a-InGaZnO4, O atom (bonded to 3 In at 2.08 to 2.14 Å), quenched, defect-free, sample ID 2 by LAK on r²SCAN geometries (remark: such values missed their lab check; a learned potential made the glass) → quadrupole coupling C_Q of ¹⁷O 4.53 MHz
amorphous 2:3:1 indium-gallium-zinc oxide, O atom (bonded to 1 In, 1 Ga and 1 Zn; to 2 In, 1 Ga and 1 Zn without the defect; 2.98 Å from the defect) at an O vacancy (charge 0; the missing O was bonded to 1 In, 1 Ga and 1 Zn; nearest metals Ga at 1.4 Å, Zn at 2.0 Å, In at 2.0 Å, In at 3.3 Å and Zn at 3.4 Å) by DFT (r2SCAN) (remark: such values missed their lab check; a learned potential made the glass) → quadrupole coupling C_Q of ¹⁷O 4.77 MHz, field-gradient asymmetry η 0.50
amorphous 3:1:2 indium-gallium-zinc oxide, O atom (bonded to 1 In and 2 Ga; 2.81 Å from the defect) at interstitial H (charge +1; as a hydroxyl; nearest metals Ga at 2.4 Å, In at 2.6 Å, In at 2.6 Å, Zn at 2.7 Å and In at 2.8 Å) by DFT (r2SCAN) (remark: such values missed their lab check; a learned potential made the glass) → quadrupole coupling C_Q of ¹⁷O 4.86 MHz, field-gradient asymmetry η 0.29
amorphous In-Ga-Zn oxide (In:Ga:Zn = 1:3:6), O atom (bonded to 1 Ga and 2 Zn; 3.20 Å from the defect) at interstitial H (charge -1; as H on metal; nearest metals Ga at 1.6 Å, Zn at 2.1 Å, In at 2.7 Å, Zn at 3.2 Å and Ga at 3.3 Å) by DFT (r2SCAN) (remark: such values missed their lab check; a learned potential made the glass; usually not the lowest form at this charge; includes a lasting rearrangement of the glass) → quadrupole coupling C_Q of ¹⁷O 4.69 MHz, field-gradient asymmetry η 0.31
non-crystalline In-Ga oxide of metal composition In:Ga = 1:1, O atom (bonded to 3 Ga at 1.81 to 2.05 Å), quenched, defect-free, sample ID 1 by r²SCAN with semicore states (remark: such values missed their lab check; a learned potential made the glass) → quadrupole coupling C_Q of ¹⁷O 5.01 MHz
non-crystalline In-Zn oxide of metal composition In:Zn = 2:1, O atom (bonded to 3 In and 1 Zn; 3.54 Å from the defect) at an O vacancy holding one H (charge -1; as H on metal; the missing O was bonded to 3 In and 1 Zn; nearest metals In at 1.8 Å, In at 2.0 Å, Zn at 2.1 Å, In at 3.2 Å and In at 3.4 Å) by DFT (r2SCAN) (remark: such values missed their lab check; a learned potential made the glass; it may ionize in a larger cell; metals trap two of the electrons, and in HSE06 such forms are almost never as stable as charge +1; includes a lasting rearrangement of the glass) → quadrupole coupling C_Q of ¹⁷O 3.64 MHz, field-gradient asymmetry η 0.77
amorphous 2:1:1 indium-gallium-zinc oxide, O atom (bonded to 1 In and 2 Ga at 1.84 to 2.15 Å), quenched, defect-free, sample ID 6 by HSE06 on r²SCAN geometries (remark: such values missed their lab check; a learned potential made the glass) → quadrupole coupling C_Q of ¹⁷O 5.24 MHz
amorphous 5:1:6 indium-gallium-zinc oxide, O atom (neighbours Ga at 1.98 Å (which has 4 O), Zn at 2.05 Å (4 O), In at 2.16 Å (5 O), In at 2.18 Å (5 O); 2.38 Å from the defect) at an O vacancy holding one H (charge +1; as H on metal; the missing O was bonded to 1 In, 1 Ga and 2 Zn; nearest metals Ga at 1.8 Å, Zn at 2.0 Å, In at 2.1 Å, Zn at 2.7 Å and Zn at 3.0 Å) by HSE06 on r²SCAN geometries (remark: such values missed their lab check; a learned potential made the glass) → quadrupole coupling C_Q of ¹⁷O -1.78 MHz, field-gradient asymmetry η 0.66